According to MACE-MPA-0 (machine-learned potential), ZnCdSn4O6 (space group Pm) has a bulk modulus B of 20 GPa.